r2SCAN+rVV10 predicts that tetragonal (P42/nmc) HfO2 with Sc on 3.12% of the cation sites and H on 1.56% of the anion sites (stress-free, one quasi-random Hf31ScO63H cell) has an effective coordination number of Sc of 6.6, an average first-shell bond length of Sc of 2.141 Å, an effective coordination number of Hf of 6.6, an average first-shell bond length of Hf of 2.138 Å, an effective coordination number of O of 3.3 and an average first-shell bond length of O of 2.139 Å.
r2SCAN+rVV10 gives P21/c Hf<sub>0.5</sub>Zr<sub>0.5</sub>O<sub>2</sub> with 6.25% of the cations replaced by Ba, charge-balanced by O vacancies at 3.12% site concentration (epitaxially strained to the (001) plane of the polar phase at +2% biaxial strain, in its own lowest-energy orientation, single Hf<sub>15</sub>Zr<sub>15</sub>Ba<sub>2</sub>O<sub>62</sub> SQS) a density ρ of 7.818 g/cm3 and an effective polar phonon frequency ω<sub>eff</sub> of 336 cm-1.
r2SCAN+rVV10//rev-vdW-DF2 gives CH<sub>2</sub>NH<sub>2</sub>* dissociation into CH<sub>2</sub>* and NH<sub>2</sub>* on Mo(110) (remark: the same calculation in rev-vdW-DF2 missed its lab check) an activation energy (E<sub>a</sub>) relative to the adsorbed reactant state of 0.85 eV.
r²SCAN predicts that a pair of substitutional W and S atoms on the Cu sublattice of copper (Cu) [Fm-3m] (108-atom host supercell) (remark: this method missed its lab check on indium's pairs in Cu and Ag; the interaction reaches far, so further shells and periodic images may matter) has an E<sub>bind</sub> for the most energetically favourable geometry found (positive if bound) of 0.222 eV.
CCSD(T)//ωB97X-D3(BJ) gives the gas-phase dissociative ionization e⁻ + AlMe2Ph → AlMePh + CH3⁺ + 2 e⁻ (remark: not checked against measurements) a thermochemical threshold at 0 K of 13.38 eV.
HSE06-D3(BJ)//r2SCAN+rVV10 gives the reaction O-[C4H12NSi]* + Hf(MeCp)2Me2 → O-Hf(MeCp)2Me* + [C4H12NSi]Me (Hf(MeCp)2Me2 = dimethylbis(methylcyclopentadienyl)hafnium) at a full inhibitor layer of bis(dimethylamino)dimethylsilane (bound by SiMe2(NMe2)2 + H* → SiC4H12N* + C2H7N; 1.7 per nm²) on amorphous HfO2 with 6.7 OH per nm² (1.19 nm² cell) (remark: not checked against measurements; from a constrained structure, not a true saddle; one patch of a glass that a learned potential made; other bonds change too) an E<sub>TS</sub> relative to the separated reactants of 3.00 eV.
PBE0-D3(BJ)//ωB97X-D3(BJ) predicts that the CBrI + I channel of gas-phase CBrI<sub>2</sub> dissociation (remark: not checked against measurements) has a bond dissociation energy at 0 K of 2.03 eV.
ωB97M-V without VV10//ωB97X-D3(BJ) gives gaseous ZrF(NH2) (name: amidofluorozirconium) (remark: not checked against measurements; a ground state's spin is unsure) a mean static electronic polarizability ⟨α⟩ of 13.3 Å3.
r2SCAN + T-matrix and Boltzmann transport gives Sb on In's site in ZnInGaO4 [R3m] (ordered model, charge +2, no free-carrier scattering, averaged over directions) (remark: this method missed its lab check on dopants that give free carriers; the defect's scattering is probably a little low; the real, disordered material conducts heat much less well) a threshold defect concentration (10% decrease in lattice thermal conductivity κ<sub>lat</sub>, 300 K) of 1.1e+20 cm^-3.
RPBE predicts that a Si dangling bond (backed by two Si and one Ge, a centre of the Pb family) near the interface of SiO<sub>2</sub> on strained Si<sub>0.75</sub>Ge<sub>0.25</sub>(001), lattice-matched in-plane to Si (0.9 Å into the Si0.75Ge0.25 from interface 1, total charge 0, reaction: Si• + H2 → Si-H + H) (remark: one path at one site in one model; the released atom ends up bonded, not free; the same calculation in HSE06 missed its lab check) has a ΔE<sub>IS</sub> vs. DB⁰ + H<sub>2</sub>(g) of 0.32 eV, a ΔE<sub>TS</sub> vs. DB⁰ + H<sub>2</sub>(g) of 1.60 eV and a reaction energy from isolated reactants to isolated products of 1.33 eV.
r2SCAN ΔSCF on HSE06+D3(BJ) geometries predicts that an O atom (bonded to 4 Al at 1.90 to 1.96 Å; 6.5 Å into the amorphous Al2O3 from the interface) in a stack of amorphous Al2O3 on monolayer MoS2 (remark: atoms' shifts narrowly missed their lab check; one small model of the interface) has an O 1s BE shift (reference: mean peak position inside the amorphous Al<sub>2</sub>O<sub>3</sub> film) of 0.51 eV.
RPA@PBEsol//r2SCAN+rVV10 predicts that HCl on the bare (010) surface of orthorhombic NiSi (Pnma, b the shortest lattice parameter) (intact molecule, surface coverage 0.89 nm^-2) (remark: not checked against measurements; the thin slab distorts; the surface is metastable, as it has a lower form; at best metastable, as a reacted form is lower in r2SCAN+rVV10) has a ΔE<sub>ads</sub> (negative means binding) of -0.16 eV.
GGA-PBEsol predicts that w-AlN:Y with Y at 16.7% of cation sites ((0001) film, ε<sub>xx</sub> = ε<sub>yy</sub> = -3%, single SQS cell (Al<sub>40</sub>Y<sub>8</sub>N<sub>48</sub>), single ferroelectric domain) (remark: not checked against measurements) has a stiffness coefficient C11 of 326 GPa, a stiffness coefficient C12 of 162 GPa, a stiffness coefficient C13 of 125 GPa, a stiffness coefficient C33 of 328 GPa and a stiffness coefficient C44 of 70 GPa.
ωB97M-V//ωB97X-D3(BJ) predicts that the gas-phase dissociative ionization e⁻ + TaCl5(thf) → TaCl4(thf)⁺ + Cl + 2 e⁻ (thf: tetrahydrofuran) (remark: not checked against measurements) has a thermochemical threshold at 0 K of 10.15 eV.
r2SCAN+rVV10 gives the band of the scissor of NH2 bonded to Mo (one mode per cell) at the reacting site after the step N-MoF5* + NH3 → N-MoF4(NH2)* + HF (earlier: MoF6 binds at N-H and loses F as HF; one surface proton had also moved) on β-Si<sub>3</sub>N<sub>4</sub>(0001) covered with NH<sub>2</sub> (6.0 nm⁻²) and NH (6.0 nm⁻²) (in-plane cell area of 1.5 nm²) (remark: such values missed their lab check in r2SCAN+rVV10; the product may have lower forms) a band position (harmonic approximation) of 1520 cm-1 and a harmonic frequency with H replaced by D of 1144 cm-1.
HSE06 ΔSCF gives an N atom (bonded to 1 H at 1.02 Å, 1 Al at 1.92 Å and 2 Ga at 1.94 to 1.97 Å; 3.5 Å from the defect's centre; 0.8 Å into the Al0.25Ga0.75N from the interface at the N face (000-1) of Al0.25Ga0.75N) at an N vacancy (charge +3; 2.3 Å into the amorphous Si3N4 from the interface at the N face (000-1) of Al0.25Ga0.75N) in a stack of slab of Al<sub>0.25</sub>Ga<sub>0.75</sub>N with Si<sub>3</sub>N<sub>4</sub>-covered polar faces (remark: atoms' shifts narrowly missed their lab check; one small model of the interface; includes a wider rearrangement of the stack) a shift in the nitrogen 1s core-electron binding energy from its mean inside the pristine Al<sub>0.25</sub>Ga<sub>0.75</sub>N of 1.71 eV.
ωB97M-V//ωB97X-D3(BJ) gives the gas-phase dissociation V(vinyl)Cl3⁻ → V(vinyl)Cl2 + Cl⁻ (remark: not checked against measurements; unsure, as CCSD(T) disagrees) a dissociation energy at 0 K of 3.07 eV.
r²SCAN predicts that H trapped at a vacancy of Ni in Ni2Si [Pnma] (the lowest of the inequivalent Ni sites, H next to 2 Ni and 1 Si) has a lowest of the three local vibrational mode energies of H (host atoms fixed) of 44 meV, a H vibrational energy ħω (middle of three modes, frozen host lattice) of 151 meV and a highest H vibrational frequency ħω in the rigid-lattice approximation of 158 meV.
GGA-PBEsol predicts that the band of the rock of NH2 bonded to Si (4 modes per cell) at the reacting site after the step N-H* + HfCl4 → N-HfCl3* + HCl on α-cristobalite SiO2(101) with 4.9 NH2 per nm² (1.6 nm² cell) (remark: not checked against measurements; one of several forms of this termination; the product may have lower forms; less sure, as it couples to atoms that were held; rough, from few k-points) has an IR intensity per cell summed over both in-plane directions of 480 km/mol.
HSE06 gives substitutional Si_Hf in a Mo(110)/m-HfO<sub>2</sub>(010)/Mo(110) stack with 5.6 excess O atoms per nm² (in m-HfO<sub>2</sub>, 3.1 Å from the outermost atomic plane of the electrode at interface 1, coordinated by 7 O, 9.4×10¹³ cm⁻²) (remark: one site in one model; includes another atom's leaving its site) a Bader charge transfer from defect to electrode, in electrons gained by the electrode of -0.11 and a net Bader charge of the Si atom of 3.27 e.
r²SCAN predicts that the Σ9 (221)[1-10] symmetric tilt grain boundary in diamond-cubic Ge (remark: not checked against measurements; may not be converged) has a work of separation of 2.35 J/m^2.
HSE06 on r2SCAN geometries predicts that an O atom (neighbours In at 2.14 Å (which has 5 O), In at 2.14 Å (5 O), In at 2.22 Å (5 O); 2.38 Å from the defect) at an O vacancy (charge +1; the missing O was bonded to 4 In; nearest metals In at 1.9 Å, In at 2.2 Å, In at 2.2 Å, In at 2.7 Å and In at 4.0 Å) in In<sub>2</sub>O<sub>3</sub> (amorphous) (remark: a learned potential made the glass; it may ionize in a larger cell; this form is never the stable one in HSE06) has a s-like net spin within the atom's PAW radius of 0.004 electrons and an α minus β p-electron population in the atom's PAW sphere of 0.039 electrons.
r2SCAN+rVV10 predicts that the reaction C2H4(g) → C2H4* (addition to dangling bonds; one C atom bonds to the bare site) at a bare C atom at a step's edge on H-precovered 4H-SiC(0001) surface with bilayer steps, bare only where the reaction needs open sites (with an H-terminated C neighbour, 2.62 nm² supercell) has a zero-point vibrational contribution to the activation energy out of the adsorbed precursor state of 0.00 eV, a ΔE<sub>ZPE</sub> of the TS with respect to the separated reactants of 0.04 eV, a change in zero-point energy on adsorption, before reaction of 0.03 eV and a zero-point correction to ΔE<sub>rxn</sub>, from the separated reactants to the product of 0.07 eV.
PBEsol on rescaled r2SCAN geometries predicts that a free-standing 1.11 nm thick (111) film of Ir [Fm-3m] (5 atomic layers, with 7.8 H atoms/nm² adsorbed in an ordered layer on the top face) has a N(E<sub>F</sub>) per atom of the conductor of 1.01 states/(eV atom).
r²SCAN gives an O atom (bonded to 1 Ga and 2 Zn; 2.97 Å from the defect) at an O vacancy (charge +2; the missing O was bonded to 2 In and 1 Zn; nearest metals In at 2.6 Å, In at 2.6 Å, Zn at 2.9 Å, Ga at 3.1 Å and In at 3.5 Å) in a-InGaZnO (In:Ga:Zn = 3:1:1) (remark: not checked against measurements; a learned potential made the glass; includes a lasting rearrangement of the glass; without the cell's charged background, about 0.2 eV higher per unit of positive charge; with the core hole its sign may differ) an O 1s binding energy shift in the initial-state approximation, relative to the O mean in the pristine film of 0.12 eV and an initial-state oxygen 1s core-electron binding energy minus that of the same atom without the defect of 0.23 eV.
RPBE//rev-vdW-DF2 predicts that the reaction Al(Me-amd)Cl2* → Al(Me-amd)Cl* + Cl* on Al-terminated θ-CuAl2(001) (Me-amd: N,N'-dimethylacetamidinate) (remark: this method puts whole depositions too far uphill) has an energy of reaction with all species adsorbed separately of -0.23 eV.
r²SCAN gives an O vacancy with two H inside, in amorphous InGaZnO (cation ratio In:Ga:Zn = 2:3:1) (no. of sampled sites that can trap electrons: 8, Fermi level position: CBM) (remark: a learned potential made the glass; not checked against measurements) a share of sites most stable in charge state +2 of 100 %.
ωB97X-D3(BJ) predicts that gaseous GaBrI⁺ (singlet, cation of: bromoiodogallium) has a d(Ga–Br) of 2.165 Å, a d(Ga–I) of 2.340 Å and a ∠Br–Ga–I of 180 deg.
HSE06 predicts that the aluminum-vacancy pair (AlTi–VO) in rutile (titanium dioxide) (charge +2, spin 1/2, about C1 symmetry, nucleus: O with 2 Ti at 1.86 to 2.12 Å and 1 Al at 1.89 Å, 2.58 Å from the atom with the most spin) has a ¹⁷O principal hyperfine coupling constant (smallest in magnitude) of -2.98 MHz, a ¹⁷O HFC principal value A<sub>ii</sub> (second largest in magnitude) of -3.09 MHz, a largest-magnitude principal value of the ¹⁷O hyperfine tensor of -19.1 MHz and a core correction A<sub>1c</sub> to the ¹⁷O Fermi-contact hyperfine coupling of 4.22 MHz.
r2SCAN + a Boltzmann size-effect model gives AgCa [Cmcm] (single-crystalline, (111) top surface, I ∥ [1-10], specularity parameter p = 0 at all surfaces) (remark: not checked against measurements; its bulk resistivity comes from a calculation that missed its lab check) an electrical resistivity as a 5 nm thin film at 295 K of 32.4 μΩ cm, an electrical resistivity as a 10 nm thin film at 295 K of 23.4 μΩ cm and an electrical resistivity as a 20 nm thin film at 295 K of 18.4 μΩ cm.
DD-RSH-CAM gives C on Ga's site in zinc-blende GaSb [F-43m] (remark: an unsure finite-size correction; a lower state may be missing; this method missed its lab check on levels) a zero-phonon line for electron capture in charge state +1 of 0.62 eV, a Franck–Condon shift for electron capture at charge +1 of 0.08 eV, a vertical emission energy for radiative electron capture by the +1 state of 0.54 eV and a FWHM at 300 K of the luminescence from electron capture by a centre of charge +1 of 0.15 eV.
ωB97X-D3(BJ) predicts that gaseous RhCp(chd) (name: (1,3-cyclohexadiene)(cyclopentadienyl)rhodium) has a shortest distance from the central rhodium atom to a ligand carbon atom of 2.086 Å, a longest centre–ligand distance r<sub>max</sub>(Rh–C) of 2.286 Å and a Cp-Rh-chd angle of 176 degrees.